Computed values

## BaCaTi2O6 (P-6m2)
DFT (PBE) results
density: 4.352 g/cm³
mean distance to the nearest neighbour: 2.147 Å
lattice constant a: 5.660 Å
lattice constant c: 5.077 Å
mean distance from the Ti site to its 6 nearest neighbours: 1.975 Å

## PtSiTi (F4̄3m), ε_biax = -2.4% in the (001) plane
PBE0 results
calculated smallest direct gap: 3.122 eV

## L12 Pd₃Sn (Pm3̄m), +1% uniaxial deformation along [111], cell otherwise fixed
DFT (PBEsol) results
energy relative to the unstrained cell: 1.258 meV/atom
uniaxial stress, positive in tension: 2.780 GPa

## Ga₄S₃Te₃ (Immm), at a pressure of 2 GPa
r2SCAN meta-GGA results
longest distance from S to its first shell of neighbours: 2.814 Å
change in volume: -3.456 %

## Y2Sc2GaN5 (R3m)
r2SCAN meta-GGA results
remark: doubtful: it includes the strain energy of another functional's geometry
formation energy: -1.65 eV/atom

## InSb (P-6m2)
rSCAN results
remark: doubtful: it includes the strain energy of another functional's geometry
formation energy: 0.18 eV/atom
measured: InSb (zincblende, F-43m): formation enthalpy = -30.5 kJ/mol, or -0.158 eV/atom (300 K)

## PtReS₄ (P2/m)
PBE+D3(BJ) results
formation energy: -0.34 eV/atom

## BaMn₂O₇Y₂ (I4/mmm)
PBE+U results
largest spin moment on one atom: 3.960 μB

## Al₄CoRh₂Ru (P4mm), under biaxial strain of -2.25% in the (001) plane, other dimensions fixed
DFT (PBEsol) results
mean distance to the nearest neighbour: 2.489 Å
shortest distance from Co to its first shell of neighbours: 2.432 Å
longest distance from Co to its first shell of neighbours: 2.470 Å

## Hf₅Se₇Te₃ (P3m1), +1.12% [112̄0]/[0001] shear strain
PBE+D3(BJ) results
density of states within about 0.4 eV of the Fermi level: 0.189 states/eV per atom
energy relative to the unstrained cell: 0.154 meV/atom
shear stress: 0.179 GPa

## W3MoSe8 (P-6m2), +3% uniaxial strain along [11-20]
GFN1-xTB (tight binding) results
mean electron effective mass: 1.00 m_e

## La₂SSe₂ (P6̄m2), ε_biax = -1.5% in the (101̄0) plane
r2SCAN meta-GGA results
energy relative to the unstrained cell: 3.468 meV/atom
mean in-plane stress, positive in tension: -1.082 GPa